{"formula": "K₃Dy₂YO₆", "sg": "C2/m, #12", "xc": "r²SCAN shifted to the HSE06 gap", "remark": "4f levels left out", "optical absorption edge at 1 μm⁻¹ (direct transitions only) [eV]": 5.78, "calculated absorption onset energy minus bandgap [eV]": 0.22, "optical absorption edge at 10 μm⁻¹ (direct transitions only) [eV]": 5.92, "direct contribution to the absorption coefficient at 589 nm [per μm]": 0.00, "ideal solar cell efficiency η (thickness L = 0.5 μm, direct absorption) [%]": 0.0}
{"formula": "Mn3Fe(PO4)4", "sg": "Cm", "xc": "r²SCAN+U shifted to the HSE06 gap", "optical absorption edge at 1 μm⁻¹ (direct transitions only) [eV]": 2.92, "calculated absorption onset energy minus bandgap [eV]": 0.00, "optical absorption edge at 10 μm⁻¹ (direct transitions only) [eV]": 3.93, "direct contribution to the absorption coefficient at 589 nm [per μm]": 0.00, "ideal solar cell efficiency η (thickness L = 0.5 μm, direct absorption) [%]": 5.5}
{"formula": "KReF₅", "sg": "C2/c, #15", "xc": "r²SCAN shifted to the HSE06 gap", "optical absorption edge at 1 μm⁻¹ (direct transitions only) [eV]": 4.03, "calculated absorption onset energy minus bandgap [eV]": 0.76, "optical absorption edge at 10 μm⁻¹ (direct transitions only) [eV]": 4.18, "direct contribution to the absorption coefficient at 589 nm [per μm]": 0.00, "ideal solar cell efficiency η (thickness L = 0.5 μm, direct absorption) [%]": 0.1}
{"formula": "C10H18O7", "sg": "P21", "xc": "r²SCAN+rVV10 shifted to the HSE06 gap", "optical absorption edge at 1 μm⁻¹ (direct transitions only) [eV]": 6.98, "calculated absorption onset energy minus bandgap [eV]": 0.34, "optical absorption edge at 10 μm⁻¹ (direct transitions only) [eV]": 7.88, "direct contribution to the absorption coefficient at 589 nm [per μm]": 0.00, "ideal solar cell efficiency η (thickness L = 0.5 μm, direct absorption) [%]": 0.0}
{"formula": "Ba2BiNbO6", "sg": "C2/m", "xc": "r²SCAN shifted to the HSE06 gap+SOC", "optical absorption edge at 1 μm⁻¹ (direct transitions only) [eV]": 2.84, "calculated absorption onset energy minus bandgap [eV]": 0.12, "optical absorption edge at 10 μm⁻¹ (direct transitions only) [eV]": 3.41, "direct contribution to the absorption coefficient at 589 nm [per μm]": 0.00, "ideal solar cell efficiency η (thickness L = 0.5 μm, direct absorption) [%]": 6.5}
{"formula": "MnAlPa2O8", "sg": "C2/m", "xc": "r²SCAN shifted to the HSE06 gap", "optical absorption edge at 1 μm⁻¹ (direct transitions only) [eV]": 3.54, "calculated absorption onset energy minus bandgap [eV]": 0.20, "optical absorption edge at 10 μm⁻¹ (direct transitions only) [eV]": 4.60, "direct contribution to the absorption coefficient at 589 nm [per μm]": 0.00, "ideal solar cell efficiency η (thickness L = 0.5 μm, direct absorption) [%]": 1.0}
{"formula": "K₂Be(SO₄)₂·2H₂O", "sg": "P2₁/c, #14", "xc": "r²SCAN shifted to the HSE06 gap", "optical absorption edge at 1 μm⁻¹ (direct transitions only) [eV]": 8.62, "calculated absorption onset energy minus bandgap [eV]": 1.39, "optical absorption edge at 10 μm⁻¹ (direct transitions only) [eV]": 9.53, "direct contribution to the absorption coefficient at 589 nm [per μm]": 0.00, "ideal solar cell efficiency η (thickness L = 0.5 μm, direct absorption) [%]": 0.0}
{"formula": "Cs₂CaBr₄", "sg": "I4/mmm, #139", "xc": "r²SCAN+rVV10 shifted to the HSE06 gap", "optical absorption edge at 1 μm⁻¹ (direct transitions only) [eV]": 5.75, "calculated absorption onset energy minus bandgap [eV]": 0.14, "optical absorption edge at 10 μm⁻¹ (direct transitions only) [eV]": 6.42, "direct contribution to the absorption coefficient at 589 nm [per μm]": 0.00, "ideal solar cell efficiency η (thickness L = 0.5 μm, direct absorption) [%]": 0.0}
{"formula": "CsNa2TcO4", "sg": "I-42m", "xc": "r²SCAN shifted to the HSE06 gap", "optical absorption edge at 1 μm⁻¹ (direct transitions only) [eV]": 2.98, "calculated absorption onset energy minus bandgap [eV]": 0.31, "optical absorption edge at 10 μm⁻¹ (direct transitions only) [eV]": 3.23, "direct contribution to the absorption coefficient at 589 nm [per μm]": 0.00, "ideal solar cell efficiency η (thickness L = 0.5 μm, direct absorption) [%]": 4.2}
{"formula": "LiTlPb₂Cl₆", "sg": "R3, #146", "xc": "r²SCAN shifted to the HSE06 gap+SOC", "optical absorption edge at 1 μm⁻¹ (direct transitions only) [eV]": 3.22, "calculated absorption onset energy minus bandgap [eV]": 0.04, "optical absorption edge at 10 μm⁻¹ (direct transitions only) [eV]": 3.74, "direct contribution to the absorption coefficient at 589 nm [per μm]": 0.00, "ideal solar cell efficiency η (thickness L = 0.5 μm, direct absorption) [%]": 2.5}
{"formula": "BCl3", "sg": "P63/m", "xc": "r²SCAN+rVV10 shifted to the HSE06 gap", "optical absorption edge at 1 μm⁻¹ (direct transitions only) [eV]": 6.31, "calculated absorption onset energy minus bandgap [eV]": 0.41, "optical absorption edge at 10 μm⁻¹ (direct transitions only) [eV]": 6.74, "direct contribution to the absorption coefficient at 589 nm [per μm]": 0.00, "ideal solar cell efficiency η (thickness L = 0.5 μm, direct absorption) [%]": 0.0}
{"formula": "Tl₂ICl", "sg": "R3m, #160", "xc": "r²SCAN+rVV10 shifted to the HSE06 gap", "optical absorption edge at 1 μm⁻¹ (direct transitions only) [eV]": 3.15, "calculated absorption onset energy minus bandgap [eV]": 0.43, "optical absorption edge at 10 μm⁻¹ (direct transitions only) [eV]": 3.54, "direct contribution to the absorption coefficient at 589 nm [per μm]": 0.00, "ideal solar cell efficiency η (thickness L = 0.5 μm, direct absorption) [%]": 3.9}
{"formula": "NaAgS₂O₃·H₂O", "sg": "Pc, #7", "xc": "r²SCAN shifted to the HSE06 gap", "optical absorption edge at 1 μm⁻¹ (direct transitions only) [eV]": 3.41, "calculated absorption onset energy minus bandgap [eV]": 0.12, "optical absorption edge at 10 μm⁻¹ (direct transitions only) [eV]": 5.11, "direct contribution to the absorption coefficient at 589 nm [per μm]": 0.00, "ideal solar cell efficiency η (thickness L = 0.5 μm, direct absorption) [%]": 1.7}
{"formula": "C10H16ClCuN4S2", "sg": "C2/c", "xc": "r²SCAN+rVV10 shifted to the HSE06 gap", "optical absorption edge at 1 μm⁻¹ (direct transitions only) [eV]": 4.34, "calculated absorption onset energy minus bandgap [eV]": 0.07, "optical absorption edge at 10 μm⁻¹ (direct transitions only) [eV]": 4.35, "direct contribution to the absorption coefficient at 589 nm [per μm]": 0.00, "ideal solar cell efficiency η (thickness L = 0.5 μm, direct absorption) [%]": 0.0}
{"formula": "SrCaNI", "sg": "R3m, #160", "xc": "r²SCAN+rVV10 shifted to the HSE06 gap", "optical absorption edge at 1 μm⁻¹ (direct transitions only) [eV]": 3.17, "calculated absorption onset energy minus bandgap [eV]": 0.05, "optical absorption edge at 10 μm⁻¹ (direct transitions only) [eV]": 3.70, "direct contribution to the absorption coefficient at 589 nm [per μm]": 0.00, "ideal solar cell efficiency η (thickness L = 0.5 μm, direct absorption) [%]": 2.9}
{"formula": "Na₃ZrF₇", "sg": "Cm, #8", "xc": "r²SCAN shifted to the HSE06 gap", "optical absorption edge at 1 μm⁻¹ (direct transitions only) [eV]": 8.78, "calculated absorption onset energy minus bandgap [eV]": 0.19, "optical absorption edge at 10 μm⁻¹ (direct transitions only) [eV]": 9.27, "direct contribution to the absorption coefficient at 589 nm [per μm]": 0.00, "ideal solar cell efficiency η (thickness L = 0.5 μm, direct absorption) [%]": 0.0}